Computed values

formula  space group  method  remark  bulk modulus B_0 [GPa]
tetragonal Ac4Ag4O4SeS3  I4mm  MACE-MPA-0 (machine-learned potential)  -  73
ZrPd2Cu  I4/mmm  PET-MAD-S 1.6 (machine-learned potential)  -  149
Pb3Sn2S2Se3  R3m  PET-MAD-S 1.6 (machine-learned potential)  -  51
SmRh  Pm-3m  r²SCAN  -  84
orthorhombic Cr3Pt5  Cmmm  GGA-PBEsol  doubtful  241
trigonal CdTiTeO6  P312  MACE-MPA-0+D3(BJ) (machine-learned potential)  -  129
BaPt2Au3  P6/mmm  r²SCAN  -  119
orthorhombic HfTi2Sb  Cmcm  GGA-PBEsol  -  126
monoclinic Pd2AuAg2In2  C2/m  MACE-MPA-0 (machine-learned potential)  -  85
tetragonal MgAg2I4  I-42m  HSE  -  11
orthorhombic SbAsTe3  Pnma  PET-OMAD-S+D3(BJ) (machine-learned potential)  -  35
rhombohedral VRuTe3  R-3  GGA-PBEsol  -  77
AgBC4N4  P-43m  HSE  -  33
tetragonal Cr12GaSn2  I4/m  GGA-PBEsol  -  231
monoclinic Ag2SiTe3  P21/c  GGA-PBEsol  -  33
orthorhombic V2SeS  Pmc21  PET-OMat-S (machine-learned potential)  -  99